First-principles data

Compound	Case	Theory	Remark	Result
(0001) surface of β-Si3N4 with NH2 and NH coverages of 6.0 and 6.0 nm⁻²	N atom (in C6H18HfN3; bonded to 2 H and Hf; accepting an H bond from N) of the adsorbed product of the step N-Hf(NEtMe)3* + NH3 → N-Hf(NH2)(NEtMe)2* + HNEtMe (earlier: Hf(NEtMe)4 binds at N-H and loses NEtMe as HNEtMe), coverage 0.67 × 10¹⁴ cm⁻²	HSE06 ΔSCF on r2SCAN+rVV10 geometries	not checked against measurements; the product may have lower forms	ΔBE(N 1s) vs. gas-phase NH3 (reference N bonded to 3 H) -4.28 eV
SiO2(101) (α-cristobalite, single SiOH: 4.9 nm⁻²)	N atom (in C12H31AlN3; bonded to H, 2 C and Al; donating an H bond to O) of reacted Al(NEt2)3 (turned into C12H31AlN3 (with H from the slab, on O)), coverage 0.61 × 10¹⁴ cm⁻²	HSE06 ΔSCF on r2SCAN+rVV10 geometries	not checked against measurements; other products may be lower	core-level N 1s binding-energy shift (relative to N bonded to 2 C and Al in gaseous Al(NEt2)3) 3.00 eV
hexagonal gallium nitride	Nb substituting for Ga, charge +2, atom: N with 1 Nb at 1.95 Å and 3 Ga at 2.03 Å, 1.9 Å from the defect	PBEsol ΔSCF on r2SCAN geometries	such values missed their lab check; less sure, as charge may have moved towards the hole	N 1s core-level shift relative to the perfect crystal 1.18 eV